First-principles data

* SiSeS (Cmmm, orthorhombic), substitutional N on the S site: HSE06 (remark: further charges may be stable) acceptor ionization energy (-1/0) 0.97 eV, transition level ε(-1/0) measured down from the CBM 2.07 eV
* BaSi$_7$N$_{10}$ (Pc, monoclinic), Si vacancy defect, Wyckoff position 2a (0.42, 0.03, 0.34): r2SCAN with HSE06 band edges (remark: further charges may be stable) transition level ε(-2/+1) measured from the VBM 1.99 eV, transition level ε(-2/+1) measured down from the CBM 3.29 eV, transition level ε(-4/-3) measured from the VBM 3.44 eV, transition level ε(-4/-3) measured down from the CBM 1.84 eV
* Mg$_6$SeS$_5$ (C2/m, monoclinic), substitutional Eu on the Mg site, 8j, frac. coords. 0.24 0.33 0.75: HSE06 transition level ε(0/+1) measured from the VBM 1.18 eV, donor ionization energy (0/+1) 2.36 eV
* HgCd$_2$O$_3$ (R-3m, rhombohedral), substitutional F on the O site, Wyckoff 3b, (x, y, z) = (0, 0, 0.5): r2SCAN with HSE06 band edges (remark: further charges may be stable) transition level ε(0/+1) measured from the VBM 1.30 eV, donor ionization energy (0/+1) 0.02 eV
* Ba$_3$SrTi$_4$O$_{12}$ (I4mm, tetragonal), O vacancy defect, Wyckoff 8c, x = 0.25, y = 0.25, z = 0.48: HSE06 (remark: further charges may be stable; By its imaginary polar vibration the perfect crystal would distort at 0 K, and these numbers are for the undistorted form) transition level ε(+1/+2) measured from the VBM 3.38 eV, transition level ε(+1/+2) measured down from the CBM 0.09 eV
* 2H-MoS2 (P63/mmc), Nd on Mo's site: r2SCAN+rVV10 with HSE06 band edges (remark: further charges may be stable; The perfect crystal gains by a distortion that a defect or a carrier set off in another calculation, so it is probably unstable at 0 K, and these numbers are for the undistorted form; 4f levels left out) acceptor ionization energy (-1/0) 0.15 eV, transition level ε(-1/0) measured down from the CBM 1.29 eV
* BaGaSnH (P3m1, trigonal), substitutional K on the Ba site: DD-RSH-CAM acceptor ionization energy (-1/0) 0.00 eV, transition level ε(-1/0) measured down from the CBM 0.82 eV
* BaAl2O(BO3)2 (R32), interstitial O: r2SCAN with HSE06 band edges transition level ε(0/+1) measured from the VBM 0.87 eV, donor ionization energy (0/+1) 5.51 eV, acceptor ionization energy (-1/0) 3.06 eV, transition level ε(-1/0) measured down from the CBM 3.32 eV, transition level ε(-2/-1) measured from the VBM 3.57 eV, transition level ε(-2/-1) measured down from the CBM 2.81 eV
* Ba$_3$SnTeS$_4$ (Cmcm, orthorhombic), substitutional Nd on the Ba site, Wyckoff 4c, x = 0, y = 0.05, z = 0.25: HSE06 (remark: 4f levels left out) transition level ε(-1/+1) measured from the VBM 1.63 eV, transition level ε(-1/+1) measured down from the CBM 1.13 eV
* GeS$_2$ (I-42d, tetragonal), S self-interstitial: r2SCAN with HSE06 band edges (remark: further charges may be stable) transition level ε(+1/+2) measured from the VBM 0.55 eV, transition level ε(+1/+2) measured down from the CBM 3.15 eV, transition level ε(0/+1) measured from the VBM 0.58 eV, donor ionization energy (0/+1) 3.12 eV
* SrGe2P2 (P42mc), O on P's site: r2SCAN with HSE06 band edges transition level ε(-1/+1) measured from the VBM 0.74 eV, transition level ε(-1/+1) measured down from the CBM 0.38 eV
* TeSe$_2$ (R-3m, rhombohedral), interstitial Li: HSE06 transition level ε(0/+1) measured from the VBM 0.41 eV, donor ionization energy (0/+1) 0.00 eV